Compound & Space group & Case & Method & Remark & Result \\
\hline
AuRu2Y5 & Fmmm & - & r²SCAN+SOC & - & density of states within about 0.4 eV of the Fermi level 0.743 states/eV per atom \\
beta-AuTi3 & - & Hf substitutional on Ti, substituted fraction x = 1/24 & r²SCAN+rVV10 & - & density of states within about 0.4 eV of the Fermi level 0.983 states/eV per atom \\
WSSe & Pnma & neutral W vacancy, 24-atom cell & GFN1-xTB (tight binding) & doubtful: it relaxed to a cell whose proportions differ from the given one's by over 8% & calculated gap between filled and empty levels 0.000 eV \\
FeMn2V3 & P4/mmm & Ni substitutional on Mn, substituted fraction x = 1/8 & r²SCAN & doubtful & lattice constant a 2.973 Å; lattice constant c 8.953 Å; mean distance from the doped site to its 8 nearest neighbours 2.571 Å; change in volume per atom -0.916 % \\
ordered Ge2Sn2.5Si0.5C3 & Cm & - & r²SCAN & - & density of states within about 0.4 eV of the Fermi level 0.069 states/eV per atom; energy of mixing from Ge2Si3C3 and Ge2Sn3C3 in the Pm structure 13.09 meV/atom \\
ordered Mg0.5Zn0.5SiP2 & I-4 & Sn substitutional on P, substituted fraction x = 1/16 & r²SCAN+D3(BJ) & - & net spin moment of the cell 1 μB; largest spin moment on one atom 0.198 μB \\
Nb3W5 & Im-3m & neutral C interstitial, 32-atom cell & r²SCAN & - & largest shift of a host atom 0.323 Å \\
Nb5Ta2 & R-3m & - & HSE06 & doubtful: it includes the strain energy of another functional's geometry & energy of formation 0.0 eV/atom \\
CaPdCuGa & R3m & - & LDA & - & density of states within about 0.2 eV of the Fermi level 0.466 states/eV per atom; mean Fermi velocity 7.153 10⁵ m/s \\
TaPt & Pmma & - & MVS & - & density of states within about 0.2 eV of the Fermi level 0.759 states/eV per atom; mean Fermi velocity 4.231 10⁵ m/s \\
Ni2CuAl4 & R3m & - & PET-OMat-S (machine-learned potential) & - & lowest optical phonon at the zone centre (negative if imaginary) 51.66 cm⁻¹ \\
ScAlGe & P4/nmm & - & HSE06 & doubtful: it includes the strain energy of another functional's geometry & energy of formation -0.5 eV/atom \\
CuRu4Ta3 & Pmmm & - & HSE06 & - & density of states within about 0.4 eV of the Fermi level 0.226 states/eV per atom \\
ZnAl3 & C2/m & - & vdW-DF3-opt1 & - & calculated band gap 0.0 eV \\
AsS2 & P21 & Co substitutional on S (site 3 of 8), substituted fraction x = 1/16 & PBEsol+SOC & - & net spin moment of the cell 1.001 μB; largest spin moment on one atom 0.925 μB; largest orbital moment on one atom, in size 0.092 μB \\
ZrYSb & I4/mmm & neutral Y vacancy defect, 30 atoms per supercell & HSE06 & - & density of states within about 0.4 eV of the Fermi level 0.773 states/eV per atom \\
GaCo2Nb2Sb & I-42d & - & r²SCAN & - & energy of formation -0.4 eV/atom \\
RhZn7 & Fm-3m & Pt substituting for Rh, 1 in 4 & PET-OMAD-S (machine-learned potential) & - & substitution energy 0.0 eV \\
ordered Ta0.5Nb0.5VN2 & P-6m2 & Ru substitutional on Ta, substituted fraction x = 1/4 & r²SCAN & - & lattice constant a 2.872 Å; lattice constant c 10.71 Å; mean distance from the doped site to its 6 nearest neighbours 2.187 Å; change in volume per atom -0.530 % \\
Al5ZnSc6 & Cmmm & (010)-oriented surface, film thickness 21.2 Å & PBEsol & - & density of states within about 0.2 eV of the Fermi level 0.520 states/eV per atom \\
Co3Fe4 & R-3m & - & PBEsol+DMFT & - & largest lasting moment of a d shell in the paramagnet 2.311 μB; largest instantaneous moment of a d shell 2.622 μB \\
CsScMo2O8 & P-3m1 & - & HSE06 & - & calculated widest gap near the Fermi level 5.222 eV; calculated gap between filled and empty levels 5.222 eV \\
Rh2Sr & P63/mmc & (10-10)-oriented surface, film thickness 9.3 Å & r²SCAN-L & doubtful: it includes the strain energy of another functional's geometry & surface energy 1.0 J/m2 \\
AmP & Fm-3m & (110) surface, 8.0 Å film & r²SCAN & - & work function 3.4 eV \\